First-principles data

splitting of C2H5* into co-products CH3* and CH2* on the (110) face of molybdenum | harmonic transition-state theory on RPBE//rev-vdW-DF2 | log10 k_fwd (s⁻¹) at 200 °C: 1.4 | log10 k_fwd (s⁻¹) at 300 °C: 3.7 | log10 k_fwd (s⁻¹) at 400 °C: 5.3 | log10(k_rev/s⁻¹) at 300 °C, per site at unit coverages: -1.0
dissociation of adsorbed AlH into adsorbed Al and H on Ir(111) | harmonic transition-state theory on r2SCAN+rVV10//rev-vdW-DF2 (remark: the same calculation in rev-vdW-DF2 missed its lab check on barriers; an earlier saddle may be higher) | log10 k_fwd (s⁻¹) at 200 °C: 11.8 | log10 k_fwd (s⁻¹) at 300 °C: 12.0 | log10 k_fwd (s⁻¹) at 400 °C: 12.2 | log10(k_rev/s⁻¹) at 300 °C, per site at unit coverages: 11.7
the reaction H2* → 2 H* on Ni/Si-terminated NiSi(111) precovered with 2.6 Si per nm², 1.16 nm² cell | harmonic transition-state theory on r2SCAN+rVV10//rev-vdW-DF2 (remark: the same calculation in rev-vdW-DF2 missed its lab check on clean surfaces' barriers) | log10 k_fwd (s⁻¹) at 200 °C: 5.4 | log10 k_fwd (s⁻¹) at 300 °C: 6.0 | log10 k_fwd (s⁻¹) at 400 °C: 6.4 | log10(k_rev/s⁻¹) at 300 °C, per site at unit coverages: 2.7 | log10 of the reaction probability per incident gas molecule at 300 °C: -5.0
MoOBr2* dissociation to MoBr2* and O* on the Mo/N termination of β-Mo2N(001) | harmonic transition-state theory on RPBE//rev-vdW-DF2 | log10 k_fwd (s⁻¹) at 200 °C: 4.7 | log10 k_fwd (s⁻¹) at 300 °C: 6.1 | log10 k_fwd (s⁻¹) at 400 °C: 7.1 | log10(k_rev/s⁻¹) at 300 °C, per site at unit coverages: 8.8
splitting of chemisorbed SiHBr2 into adsorbed SiBr2 and a hydrogen adatom on Si-terminated C54-type TiSi2(111) | harmonic transition-state theory on rev-vdW-DF2 (remark: this method missed its lab check on barriers) | log10 k_fwd (s⁻¹) at 200 °C: 10.3 | log10 k_fwd (s⁻¹) at 300 °C: 10.7 | log10 k_fwd (s⁻¹) at 400 °C: 11.0 | log10(k_rev/s⁻¹) at 300 °C, per site at unit coverages: 9.7
reaction cyclo[C(CH2CH3)CH2CH2CHCH]* → EtCpH* + H* on Al/Co-terminated CoAl(110), EtCpH: 1-ethylcyclopentadiene | harmonic transition-state theory on rev-vdW-DF2 (remark: this method missed its lab check on barriers) | log10 k_fwd (s⁻¹) at 200 °C: 8.9 | log10 k_fwd (s⁻¹) at 300 °C: 9.5 | log10 k_fwd (s⁻¹) at 400 °C: 10.0 | log10(k_rev/s⁻¹) at 300 °C, per site at unit coverages: 2.8
decomposition of adsorbed Al(N(CH3)2)(CH3)2 to adsorbed Al(CH3)2 and N(CH3)2 fragments on the Al-terminated (110) surface of γ-TiAl | harmonic transition-state theory on rev-vdW-DF2 (remark: this method missed its lab check on barriers; further bonds break past the saddle) | log10 k_fwd (s⁻¹) at 200 °C: 6.7 | log10 k_fwd (s⁻¹) at 300 °C: 7.9 | log10 k_fwd (s⁻¹) at 400 °C: 8.8 | log10(k_rev/s⁻¹) at 300 °C, per site at unit coverages: 9.3 | log10 of the reaction probability per incident gas molecule at 300 °C: 0.0
the reaction CH3F* → CH3* + F* on Rh(211) | harmonic transition-state theory on r2SCAN+rVV10//rev-vdW-DF2 (remark: the same calculation in rev-vdW-DF2 missed its lab check on barriers; the slab's lower magnetic state isn't used) | log10 k_fwd (s⁻¹) at 200 °C: 2.3 | log10 k_fwd (s⁻¹) at 300 °C: 3.8 | log10 k_fwd (s⁻¹) at 400 °C: 5.0 | log10(k_rev/s⁻¹) at 300 °C, per site at unit coverages: -7.5 | log10 of the reaction probability per incident gas molecule at 300 °C: -6.5